[PW6B95-D3(BJ)//ωB97X-D3(BJ)] gas-phase addition of NH3 to CrO2Cl2 to form Cr(NH2O)(OH)Cl2 (remark: not checked against measurements; part of the path wasn't followed, so the barrier may be higher): ΔHTS (T = 298 K, triplet, step 1/2, rel. to separated reactants) = 86.3 kJ mol⁻¹
[RPBE] InP [F-43m], ordered alloy with C on 1 of 8 In sites, neutral In7CP8 cell of symmetry R3m, in tension along [111], other stresses relaxed (remark: may be of another magnetic state; the cell distorts with no load, and only one orientation of that was followed): Cauchy stress at 1% tensile strain = 0.67 GPa, Cauchy stress at 2.5% tensile strain = 1.66 GPa, Cauchy stress at 5% tensile strain = 3.15 GPa, Cauchy stress at 7.5% tensile strain = 4.46 GPa, Cauchy stress at 10% tensile strain = 5.48 GPa, Cauchy stress at 12.5% tensile strain = 6.16 GPa